Computed values

With r²SCAN, we obtain for a regular Si-Si bond with added F near the interface of SiO2 on Si(001) (0.2 angstroms inside the SiO$_{2}$ (amorphous) from interface 2) (remark: one site in one model; the passivant doesn't stay bonded at the defect; not checked against measurements) a binding energy E$_{B}$ (reference: F interstitial 7.0 Å into the Si, E$_{F}$ = (E$_{C}$ + E$_{V}$)/2 in Si, positive means bound) of 1.00 eV and a fluorine binding energy relative to its interstitial position 7.0 Å into the silicon (Fermi energy at the conduction-band minimum of Si, positive if favourable) of 1.43 eV.